cubic Laves phase HfW2
functional: SCAN
electronic DOS in a window of about ±0.2 eV centered on the Fermi energy: 0.429 states/eV per atom

Pd1 Pt2 [Immm, #71], in the PdNi2 lattice
functional: vdW-DF2
electronic DOS in a window of about ±0.2 eV centered on the Fermi energy: 1.507 states/eV per atom
average v_F: 3.838 10⁵ m/s

Nb1 Se4 V1 [P-6m2, #187], in the NbVS4 lattice
functional: DFT-LDA
electronic DOS in a window of about ±0.2 eV centered on the Fermi energy: 0.901 states/eV per atom
spin polarization around the Fermi energy: -8.78 %
highest spin magnetic moment among all atomic sites: 0.312 μ_B

CuSnSb2 [R3m]
functional: DFT-LDA
electronic DOS in a window of about ±0.2 eV centered on the Fermi energy: 0.359 states/eV per atom
average v_F: 6.577 10⁵ m/s

Mo1 Re1 [P3m1, #156]
functional: GGA-PBE
electronic DOS in a window of about ±0.2 eV centered on the Fermi energy: 1.130 states/eV per atom
average v_F: 3.691 10⁵ m/s

HfNiPb5 [P4/mmm]
functional: BLYP
electronic DOS in a window of about ±0.2 eV centered on the Fermi energy: 0.680 states/eV per atom

Al1 As2 Ga4 Sb3 [R3m, #160]
functional: WC
remark: doubtful
electronic DOS in a window of about ±0.2 eV centered on the Fermi energy: 0.031 states/eV per atom

Hf2CTa [Imm2]
functional: LAK
electronic DOS in a window of about ±0.2 eV centered on the Fermi energy: 0.768 states/eV per atom
average v_F: 2.659 10⁵ m/s

Nb2CAs MAX phase [P63/mmc], -0.75% biaxial strain in the (0001) plane
functional: GGA-PBEsol
electronic DOS in a window of about ±0.2 eV centered on the Fermi energy: 0.374 states/eV per atom
energy relative to the unstrained structure: 1.713 meV per atom
direction-averaged in-plane stress σ_ip (positive for tension): -2.112 GPa

Co3NiTi2 [Amm2]
functional: TPSS
electronic DOS in a window of about ±0.2 eV centered on the Fermi energy: 1.084 states/eV per atom

Cu2 La1 Si2 [I4/mmm, #139]
functional: r²SCAN+D3(BJ)
electronic DOS in a window of about ±0.2 eV centered on the Fermi energy: 0.270 states/eV per atom

Al2 As4 Ga1 Sc1 [I4/mmm, #139], in the ScInAl2As4 lattice
functional: GGA-PBE
electronic DOS in a window of about ±0.2 eV centered on the Fermi energy: 0.448 states/eV per atom

C3 Nb1 Ta2 [I4/mmm, #139], +1.5% [100]/[001] shear strain
functional: GGA-PBEsol
electronic DOS in a window of about ±0.2 eV centered on the Fermi energy: 0.278 states/eV per atom
energy relative to the unstrained structure: 1.468 meV per atom
shearing stress (τ): 2.837 GPa

Ag1 Cu1 In1 Sn1 [Pm, #6]
functional: vdW-DF-cx
electronic DOS in a window of about ±0.2 eV centered on the Fermi energy: 0.338 states/eV per atom

C1 N4 Ta2 W3 [P-6m2, #187], (11-20) in-plane biaxial strain of +2%, no out-of-plane cell relaxation
functional: GGA-PBEsol
electronic DOS in a window of about ±0.2 eV centered on the Fermi energy: 0.398 states/eV per atom
energy relative to the unstrained structure: 22.57 meV per atom
direction-averaged in-plane stress σ_ip (positive for tension): 16.82 GPa

Si2 Ta1 Ti1 [Cmmm, #65], (001) plane strained biaxially by -2%
functional: GGA-PBE
electronic DOS in a window of about ±0.2 eV centered on the Fermi energy: 0.542 states/eV per atom
energy relative to the unstrained structure: 7.968 meV per atom
direction-averaged in-plane stress σ_ip (positive for tension): -3.923 GPa

Ni3 Pt1 Si4 [Pm, #6]
functional: DFT-LDA
electronic DOS in a window of about ±0.2 eV centered on the Fermi energy: 0.308 states/eV per atom

P3 Zn1 [R-3m, #166]
functional: r²SCAN
electronic DOS in a window of about ±0.2 eV centered on the Fermi energy: 0.490 states/eV per atom

Nb3 Ta1 [Fm-3m, #225]
functional: WC
electronic DOS in a window of about ±0.2 eV centered on the Fermi energy: 1.469 states/eV per atom
average v_F: 5.332 10⁵ m/s

Ag1 Cu1 Ru1 [I4mm, #107], (110) plane strained biaxially by +0.5%
functional: r²SCAN
electronic DOS in a window of about ±0.2 eV centered on the Fermi energy: 0.845 states/eV per atom
average v_F: 4.100 10⁵ m/s

CdIn2SnO6 [P-6m2]
functional: r²SCAN
electronic DOS in a window of about ±0.2 eV centered on the Fermi energy: 0.087 states/eV per atom

Al4 Ba1 [I4/mmm, #139], under 8 GPa pressure
functional: GGA-PBEsol
electronic DOS in a window of about ±0.2 eV centered on the Fermi energy: 0.238 states/eV per atom

Pt5 Ta3 W2 [P4/mmm, #123]
functional: TPSS
electronic DOS in a window of about ±0.2 eV centered on the Fermi energy: 0.697 states/eV per atom

TiTa [Cmmm], -2.4% uniaxial strain along [100]
functional: GGA-PBE
electronic DOS in a window of about ±0.2 eV centered on the Fermi energy: 1.772 states/eV per atom
average v_F: 3.519 10⁵ m/s
energy relative to the unstrained structure: 2.072 meV per atom
uniaxial tensile stress (negative in compression): -1.681 GPa

LuZr [Cm], -2.4% uniaxial strain along [010]
functional: GGA-PBEsol
electronic DOS in a window of about ±0.2 eV centered on the Fermi energy: 1.227 states/eV per atom
energy relative to the unstrained structure: 5.267 meV per atom
uniaxial tensile stress (negative in compression): -2.764 GPa

Co1 Fe3 Ni1 Pt1 [P3m1, #156]
functional: r²SCAN
electronic DOS in a window of about ±0.2 eV centered on the Fermi energy: 0.596 states/eV per atom
spin polarization around the Fermi energy: -58.24 %
highest spin magnetic moment among all atomic sites: 2.886 μ_B

TiSeS [P-3m1], +1.6% uniaxial strain along [11-20]
functional: DFT-LDA
electronic DOS in a window of about ±0.2 eV centered on the Fermi energy: 0.285 states/eV per atom

Cl3 Ga2 P3 Sb2 [Pmm2, #25]
functional: GGA-PBE
electronic DOS in a window of about ±0.2 eV centered on the Fermi energy: 0.301 states/eV per atom

Fe2 Mn1 Pt1 [Pmm2, #25], (100) plane strained biaxially by +3%
functional: GGA-PBE
electronic DOS in a window of about ±0.2 eV centered on the Fermi energy: 0.728 states/eV per atom
spin polarization around the Fermi energy: -23.57 %
highest spin magnetic moment among all atomic sites: 3.399 μ_B

C4 Pb1 Si4 Sn1 [P3m1, #156]
functional: GGA-PBE
electronic DOS in a window of about ±0.2 eV centered on the Fermi energy: 0.184 states/eV per atom

Cu2 Sc1 [I4/mmm, #139], under 15 GPa pressure
functional: r²SCAN
electronic DOS in a window of about ±0.2 eV centered on the Fermi energy: 0.325 states/eV per atom
average v_F: 5.601 10⁵ m/s

Ag1 Al3 [R-3m, #166], in the NiAl3 lattice
functional: GGA-PBEsol
remark: doubtful
electronic DOS in a window of about ±0.2 eV centered on the Fermi energy: 0.399 states/eV per atom